DFT results

Formula; Functional; Remark; log10 of the reverse reaction rate per site in s⁻¹ at unit coverages and 300 °C
reaction MoF₆* + H* → MoF₅* + HF* on the Mo(321) surface; harmonic transition-state theory on RPBE//rev-vdW-DF2; "only an estimate, as no saddle converged; a reactant or product has no intact minimum"; 2.4